HSE06 run on rock-salt MgO, (V_Mg–N_O) defect complex, charge 0, spin 1/2, about Cs symmetry, nucleus: Mg with 5 O at 2.00 to 2.15 Å, 2.55 Å from the atom with the most spin (remark: this charge is never the stable one) finished: quadrupole coupling eQVzz/h of ²⁵Mg = 10.8 MHz, field-gradient asymmetry η = 0.29, net spin on the atom (in its Voronoi cell) = 0.006 electrons